DFT results

1. an O vacancy with added 2 F near the interface of SiO2 on the polar faces of 4H-SiC, 5.0 Å into the amorphous SiO2 from interface 1, the Si face, (0001), of 4H-SiC against SiO2: HSE06 (remark: one site in one model; not checked against measurements) binding energy (positive if bound) relative to 2 separate atoms of interstitial F 3.2 Å into the amorphous SiO2 (Fermi level at the VBM of 4H-SiC) 10.12 eV, binding energy (positive if bound) relative to 2 separate atoms of interstitial F 3.2 Å into the amorphous SiO2 (Fermi level at mid-gap of 4H-SiC) 7.32 eV, binding energy (positive if bound) relative to 2 separate atoms of interstitial F 3.2 Å into the amorphous SiO2 (Fermi level at the CBM of 4H-SiC) 4.19 eV
2. an O vacancy with added 2 F near the interface of SiO2 on GaN(1-100), 0.7 Å into the amorphous SiO2 from interface 1: HSE06 (remark: one site in one model; not checked against measurements) binding energy (positive if bound) relative to 2 separate atoms of interstitial F 3.2 Å into the amorphous SiO2 (Fermi level at the VBM of GaN) 7.85 eV, binding energy (positive if bound) relative to 2 separate atoms of interstitial F 3.2 Å into the amorphous SiO2 (Fermi level at mid-gap of GaN) 5.14 eV, binding energy (positive if bound) relative to 2 separate atoms of interstitial F 3.2 Å into the amorphous SiO2 (Fermi level at the CBM of GaN) 1.93 eV